Compound, Case, Method, Remark, Mg 2p3/2 XPS binding energy referred to the vacuum level of the surface before adsorption and calibrated to a single measured peak [eV]
"fluorinated MgO(111), with 13.1 bridging F per nm²", "surface Mg atom (bonded to 3 F and 2 O, and to O of the adsorbate; 0.6 Å below the adsorbate-free surface's top heavy atom; one of 3 alike) beside adsorbed atomic O, adsorbed at a surface density of 1.09 × 10¹⁴ per cm²", r²SCAN ΔSCF on r²SCAN+rVV10 geometries, "its lab check passed, but had no case like this; its calibration, in a metal, may not carry over; a bond of the surface opens", 56.95